Crystal & Symmetry & Method & Result \\
\hline
orthorhombic Ba$_8$PtAu$_3$ & C222, no. 21 & r2SCAN & C44 6.9 GPa; C55 9.0 GPa; C66 6.9 GPa \\
monoclinic Sr$_2$CuGe$_2$ & C2/m, no. 12 & r2SCAN & calculated bandgap 0.0 eV \\
ThAg2P2 & P-3m1 & HSE06 & calculated bandgap 1.4 eV \\
CoRhPt6 & P4/mmm & r2SCAN & magnetization M 0.7 μ_B/atom \\
monoclinic Li$_3$Ca$_2$PaSe$_6$ & C2/m, no. 12 & r2SCAN & mean Li Bader volume 4.2 Å³; mean Ca Bader volume 13.6 Å³; mean Pa Bader volume 19.7 Å³; mean Se Bader volume 37.6 Å³ \\
orthorhombic Rb$_2$NbO$_2$F$_3$ & Pnma, no. 62 & r2SCAN & b-axis hole effective mass 2.8 m_0 \\
TiRhZnAl & F-43m & r2SCAN & distance between the nearest rhodium and aluminum atoms 2.65 angstrom; distance between the nearest titanium and rhodium atoms 2.65 angstrom; distance between the nearest titanium and zinc atoms 2.65 angstrom \\
triclinic CuVO$_3$F & P$\bar{1}$, no. 2 & r2SCAN & effective electron mass at 14° to the [1$\bar{1}$0] direction 1.2 m_0; effective electron mass at 11° to the [101] direction 12 m_0; effective electron mass at 6° to the [11$\bar{1}$] direction 21 m_0 \\
TiNbMoAl & P4mm & r2SCAN & compression modulus 162 GPa \\
orthorhombic RbZnPuSe$_3$ & Cmcm, no. 63 & HSE06 & calculated lowest direct bandgap 2.25 eV \\
triclinic TlSnSe$_3$ & P$\bar{1}$, no. 2 & r2SCAN+rVV10 & n(Tl 6s) per atom summed over filled states 1.9; barycentre of the filled part of the Tl 6s band referenced to the valence band edge E$_v$ -4.41 eV; n(Tl 6p) per atom summed over filled states 0.9; n(Sn 5s) per atom summed over filled states 1.3; barycentre of the filled part of the Sn 5s band referenced to the valence band edge E$_v$ -7.85 eV; n(Sn 5p) per atom summed over filled states 2.1 \\
Rb2LaNb2O7Cl & P4/mmm & r2SCAN & V$_{zz}$ at the Cl nucleus -0.33 ×10²¹ V/m²; quadrupole asymmetry parameter for chlorine 0.00; abs(C$_Q$) for Cl 0.645 MHz; highest pure quadrupole resonance frequency of chlorine 0.322 MHz \\